Simulation summary

1. TiNi$_{3}$SiGe (P$\bar{6}$m2, hexagonal): DFT-LDA atomic volume 11.9 Å^3/atom
2. ScPt$_{3}$Ge (P4mm, tetragonal): PET-OMat-S (machine-learned potential) atomic volume 18.7 Å^3/atom